DFT results

| formula | symmetry | theory | result |
|---|---|---|---|
| CoPd6Cu | P4/mmm | r²SCAN | absorptive part of the interband relative permittivity at 0.5 eV 64; absorptive part of the interband relative permittivity at 0.75 eV 44; absorptive part of the interband relative permittivity at 1 eV 45; absorptive part of the interband relative permittivity at 1.25 eV 41; absorptive part of the interband relative permittivity at 1.5 eV 33; absorptive part of the interband relative permittivity at 2 eV 20 |
| LaMg3Zn3 | P63/m | r²SCAN | absorptive part of the interband relative permittivity at 3 eV 7.6; absorptive part of the interband relative permittivity at 5 eV 4.1 |
| CaMg4Pd2 | P42/mnm | r²SCAN | absorptive part of the interband relative permittivity at 0.5 eV 59; absorptive part of the interband relative permittivity at 0.75 eV 53; absorptive part of the interband relative permittivity at 1 eV 33; absorptive part of the interband relative permittivity at 1.25 eV 24; absorptive part of the interband relative permittivity at 1.5 eV 18; absorptive part of the interband relative permittivity at 2 eV 8.8 |
| LaAuIn6 | P4/mmm | r²SCAN | absorptive part of the interband relative permittivity at 3 eV 16; absorptive part of the interband relative permittivity at 5 eV 3.9 |
| NaSiP | Cmcm | r²SCAN | absorptive part of the interband relative permittivity at 0.5 eV 23; absorptive part of the interband relative permittivity at 0.75 eV 6.6; absorptive part of the interband relative permittivity at 1 eV 1.9; absorptive part of the interband relative permittivity at 1.25 eV 1.2; absorptive part of the interband relative permittivity at 1.5 eV 0.76; absorptive part of the interband relative permittivity at 2 eV 1.3 |
| O2 S3 Sb3 | I4/mmm, #139 | r2SCAN+rVV10 | absorptive part of the interband relative permittivity at 0.5 eV 17; absorptive part of the interband relative permittivity at 0.75 eV 11; absorptive part of the interband relative permittivity at 1 eV 9.2; absorptive part of the interband relative permittivity at 1.25 eV 10; absorptive part of the interband relative permittivity at 1.5 eV 19; absorptive part of the interband relative permittivity at 2 eV 12 |
| ZrTi2Ga5 | I4/mmm | r²SCAN | absorptive part of the interband relative permittivity at 0.5 eV 35; absorptive part of the interband relative permittivity at 0.75 eV 27; absorptive part of the interband relative permittivity at 1 eV 21; absorptive part of the interband relative permittivity at 1.25 eV 25; absorptive part of the interband relative permittivity at 1.5 eV 25; absorptive part of the interband relative permittivity at 2 eV 26 |
| I3 La4 Pt2 | P-3m1, #164 | r2SCAN+rVV10 | absorptive part of the interband relative permittivity at 0.5 eV 25; absorptive part of the interband relative permittivity at 0.75 eV 24; absorptive part of the interband relative permittivity at 1 eV 8.0; absorptive part of the interband relative permittivity at 1.25 eV 8.2; absorptive part of the interband relative permittivity at 1.5 eV 7.5; absorptive part of the interband relative permittivity at 2 eV 5.1 |
| CoGe2 (cobalt digermanide) | Fm-3m, #225 | r²SCAN | absorptive part of the interband relative permittivity at 0.5 eV 43; absorptive part of the interband relative permittivity at 0.75 eV 26; absorptive part of the interband relative permittivity at 1 eV 21; absorptive part of the interband relative permittivity at 1.25 eV 15; absorptive part of the interband relative permittivity at 1.5 eV 14; absorptive part of the interband relative permittivity at 2 eV 14 |
| B4 Hf1 Nb3 | Pmm2, #25 | r²SCAN | absorptive part of the interband relative permittivity at 3 eV 15; absorptive part of the interband relative permittivity at 5 eV 14 |
| NaCl-type terbium monophosphide | - | r²SCAN | absorptive part of the interband relative permittivity at 0.5 eV 0.81; absorptive part of the interband relative permittivity at 0.75 eV 5.0; absorptive part of the interband relative permittivity at 1 eV 11; absorptive part of the interband relative permittivity at 1.25 eV 11; absorptive part of the interband relative permittivity at 1.5 eV 12; absorptive part of the interband relative permittivity at 2 eV 9.6 |
| Sc1 W2 | Fd-3m, #227 | r²SCAN | absorptive part of the interband relative permittivity at 3 eV 14; absorptive part of the interband relative permittivity at 5 eV 12 |
| Au3 La1 Sr1 | Cmcm, #63 | r²SCAN | absorptive part of the interband relative permittivity at 3 eV 6.7; absorptive part of the interband relative permittivity at 5 eV 6.0 |
| Al1 Fe1 Mn1 | P4/nmm, #129 | r²SCAN | absorptive part of the interband relative permittivity at 0.5 eV 76; absorptive part of the interband relative permittivity at 0.75 eV 53; absorptive part of the interband relative permittivity at 1 eV 39; absorptive part of the interband relative permittivity at 1.25 eV 29; absorptive part of the interband relative permittivity at 1.5 eV 23; absorptive part of the interband relative permittivity at 2 eV 19 |
| As4 Ba3 Pt2 | C2/m, #12 | r2SCAN+rVV10 | absorptive part of the interband relative permittivity at 0.5 eV 12; absorptive part of the interband relative permittivity at 0.75 eV 5.4; absorptive part of the interband relative permittivity at 1 eV 6.7; absorptive part of the interband relative permittivity at 1.25 eV 12; absorptive part of the interband relative permittivity at 1.5 eV 16; absorptive part of the interband relative permittivity at 2 eV 16 |
| Al2 Ba1 Ga2 Mg1 | P-3m1, #164 | r²SCAN | absorptive part of the interband relative permittivity at 0.5 eV 59; absorptive part of the interband relative permittivity at 0.75 eV 29; absorptive part of the interband relative permittivity at 1 eV 18; absorptive part of the interband relative permittivity at 1.25 eV 19; absorptive part of the interband relative permittivity at 1.5 eV 24; absorptive part of the interband relative permittivity at 2 eV 19 |
| Al4 Fe1 Ni2 | R-3m, #166 | r²SCAN | absorptive part of the interband relative permittivity at 3 eV 9.5; absorptive part of the interband relative permittivity at 5 eV 10 |
| Ca1 Ga1 In2 Sn1 | Cmcm, #63 | r²SCAN | absorptive part of the interband relative permittivity at 3 eV 8.2; absorptive part of the interband relative permittivity at 5 eV 3.6 |
| Al4 Nb1 Y1 | F-43m, #216 | r²SCAN | absorptive part of the interband relative permittivity at 3 eV 23; absorptive part of the interband relative permittivity at 5 eV 13 |
| C1 Nb1 Se2 V1 | P3m1, #156 | r2SCAN+rVV10 | absorptive part of the interband relative permittivity at 0.5 eV 42; absorptive part of the interband relative permittivity at 0.75 eV 27; absorptive part of the interband relative permittivity at 1 eV 25; absorptive part of the interband relative permittivity at 1.25 eV 16; absorptive part of the interband relative permittivity at 1.5 eV 9.7; absorptive part of the interband relative permittivity at 2 eV 16 |
| Cr4 Ru1 V5 | P4/mmm, #123 | r²SCAN | absorptive part of the interband relative permittivity at 0.5 eV 45; absorptive part of the interband relative permittivity at 0.75 eV 24; absorptive part of the interband relative permittivity at 1 eV 20; absorptive part of the interband relative permittivity at 1.25 eV 20; absorptive part of the interband relative permittivity at 1.5 eV 23; absorptive part of the interband relative permittivity at 2 eV 32 |
| Ga1 Ge2 La1 Pd1 | I-4m2, #119 | r²SCAN | absorptive part of the interband relative permittivity at 3 eV 15; absorptive part of the interband relative permittivity at 5 eV 10 |
| Ag2 Au4 La1 Mg1 | R-3m, #166 | r²SCAN | absorptive part of the interband relative permittivity at 0.5 eV 74; absorptive part of the interband relative permittivity at 0.75 eV 49; absorptive part of the interband relative permittivity at 1 eV 38; absorptive part of the interband relative permittivity at 1.25 eV 30; absorptive part of the interband relative permittivity at 1.5 eV 28; absorptive part of the interband relative permittivity at 2 eV 16 |
| In2 Sr1 Zn2 | I4/mmm, #139 | r²SCAN | absorptive part of the interband relative permittivity at 0.5 eV 27; absorptive part of the interband relative permittivity at 0.75 eV 22; absorptive part of the interband relative permittivity at 1 eV 12; absorptive part of the interband relative permittivity at 1.25 eV 15; absorptive part of the interband relative permittivity at 1.5 eV 21; absorptive part of the interband relative permittivity at 2 eV 17 |
| Ni2AsP | P21/c | r²SCAN | absorptive part of the interband relative permittivity at 0.5 eV 75; absorptive part of the interband relative permittivity at 0.75 eV 63; absorptive part of the interband relative permittivity at 1 eV 44; absorptive part of the interband relative permittivity at 1.25 eV 33; absorptive part of the interband relative permittivity at 1.5 eV 28; absorptive part of the interband relative permittivity at 2 eV 22 |
| Ag1 Ir4 Y5 | P4/mmm, #123 | r²SCAN | absorptive part of the interband relative permittivity at 0.5 eV 95; absorptive part of the interband relative permittivity at 0.75 eV 65; absorptive part of the interband relative permittivity at 1 eV 51; absorptive part of the interband relative permittivity at 1.25 eV 32; absorptive part of the interband relative permittivity at 1.5 eV 20; absorptive part of the interband relative permittivity at 2 eV 8.2 |
| ordered Ca2Mg0.5Zn0.5In | R-3m, #166 | r²SCAN | absorptive part of the interband relative permittivity at 0.5 eV 98; absorptive part of the interband relative permittivity at 0.75 eV 45; absorptive part of the interband relative permittivity at 1 eV 18; absorptive part of the interband relative permittivity at 1.25 eV 11; absorptive part of the interband relative permittivity at 1.5 eV 12; absorptive part of the interband relative permittivity at 2 eV 16 |
| Al1 Co1 Fe1 Ge1 | F-43m, #216 | r²SCAN | absorptive part of the interband relative permittivity at 0.5 eV 26; absorptive part of the interband relative permittivity at 0.75 eV 23; absorptive part of the interband relative permittivity at 1 eV 23; absorptive part of the interband relative permittivity at 1.25 eV 24; absorptive part of the interband relative permittivity at 1.5 eV 27; absorptive part of the interband relative permittivity at 2 eV 20 |
| C3 Ti2 W1 | C2/m, #12 | r²SCAN | absorptive part of the interband relative permittivity at 3 eV 15; absorptive part of the interband relative permittivity at 5 eV 11 |
| B4 Zr3 | Immm, #71 | r²SCAN | absorptive part of the interband relative permittivity at 3 eV 15; absorptive part of the interband relative permittivity at 5 eV 9.3 |
| BaHgIn3 | I4mm | r²SCAN | absorptive part of the interband relative permittivity at 0.5 eV 31; absorptive part of the interband relative permittivity at 0.75 eV 17; absorptive part of the interband relative permittivity at 1 eV 18; absorptive part of the interband relative permittivity at 1.25 eV 24; absorptive part of the interband relative permittivity at 1.5 eV 31; absorptive part of the interband relative permittivity at 2 eV 20 |
| Au2 Cu3 Zn4 | C2/m, #12 | r²SCAN | absorptive part of the interband relative permittivity at 0.5 eV 86; absorptive part of the interband relative permittivity at 0.75 eV 35; absorptive part of the interband relative permittivity at 1 eV 13; absorptive part of the interband relative permittivity at 1.25 eV 7.2; absorptive part of the interband relative permittivity at 1.5 eV 4.9; absorptive part of the interband relative permittivity at 2 eV 6.6 |